First-principles data

Compound  Symmetry  System  Functional  Remark  Substitutional energy [eV]
SnNiCuAg  F-43m  Al substituting for Sn (AlSn), 1 of 8 replaced  PET-OMAD-S (machine-learned potential)  -  -0.5
rhombohedral FeBiO3  -  Mn substituting for Fe (MnFe), 1 of 6 replaced  PBEsol  doubtful  -0.9
GaSc2N3  Cmc21  Mg substituting for Sc (MgSc), 1 of 12 replaced  PET-MAD-S 1.6 (machine-learned potential)  -  2.7
MoW2Nb2S10  -  Sb substituting for S (SbS) (site 4 of 5) in a sheet, 1 of 20 replaced  MACE-MPA-0 (machine-learned potential)  -  2.0